Ga₂BN₂As [Imm2, no. 44]
functional: r²SCAN
V/N: 12 A^3/atom

rock-salt indium monotelluride, antimony at the indium position (Sb_In), Sb doping level: 12.5%
functional: HSE12s
remark: doubtful: the k-mesh, or the interpolation on it, may be too coarse
N(E) within ~0.4 eV of EF: 0.402 states/eV per atom

(110)-oriented MgY₂Sc surface [P4mm, no. 99], 14.9-Å-thick slab
functional: DFT-LDA
E_vac − EF: 3.3 eV

In5P2Sb3 [Imm2]
functional: r²SCAN
V/N: 31 A^3/atom

MgVO₃ [Cmcm, no. 63], bismuth at the vanadium position (Bi_V), 1 of 8 replaced
functional: GGA-PBEsol
net spin magnetisation per cell: 6 μ_B
largest on-site spin moment: 0.770 μ_B

(001)-oriented La₂BiTe surface [I4₁/amd, no. 141], 9.7-Å-thick slab
functional: optPBE-vdW
remark: doubtful
N(E) within ~0.2 eV of EF: 0.491 states/eV per atom

Hg₄Si₃GeS₄ [Cm, no. 8]
functional: GGA-PBEsol
E_mix (ref. HgGeS and HgSiS, both Pmn21): -1.933 meV per atom

AlB₂N₃ [P6₃/mcm, no. 193], 2D form, 3-layer stack
functional: r²SCAN
electron affinity (EA): 1.6 eV

V₂SnO₆ [P3̄1m, no. 162], neutral vacancy on the vanadium sublattice (v_V), cell size N_atoms = 27
functional: r2SCAN+rVV10
N(E) within ~0.4 eV of EF: 0.241 states/eV per atom
spin polarization ratio near the Fermi energy: 66.60 %
net spin magnetisation per cell: 1.005 μ_B
largest on-site spin moment: 0.446 μ_B

(001)-oriented trirutile nickel tantalate surface, 18.0-Å-thick slab
functional: HSE
electron affinity (EA): 4.3 eV

Zr₂SeS [Pc, no. 7]
functional: r²SCAN
remark: doubtful
193 nm refractive index: 2.595
imaginary part of the refractive index at 193 nm: 1.922

(001)-oriented Y₅InTe₄ surface [I4/m, no. 87], 9.1-Å-thick slab
functional: GGA-PBEsol
N(E) within ~0.2 eV of EF: 0.436 states/eV per atom

(110)-oriented MnNi₂Al₃ surface [P4/mmm, no. 123], 4.0-Å-thick slab
functional: HSE
magnetization M: 0.6 μB per atom

Ag₂AlTe₃ [Cc, no. 9]
functional: PET-OMat-S (machine-learned potential)
Voigt–Reuss–Hill shear modulus: 7.02 GPa
VRH Young's modulus: 19.94 GPa
Poisson's ratio (Voigt–Reuss–Hill average): 0.420
longitudinal sound velocity vl (polycrystalline): 3.039 km s⁻¹
polycrystalline shear wave velocity: 1.131 km s⁻¹
Debye characteristic temperature from elastic data: 121.0 K

(010)-oriented Hf₂O surface [Pnnm, no. 58], 8.5-Å-thick slab
functional: r²SCAN
γ_surf: 2.8 J/m2

MgTl2Cl4 [C2/m], (001) surface, 15.1 Å film
functional: HISS
remark: doubtful: it includes the strain energy of another functional's geometry
γ_surf: 0.1 J/m2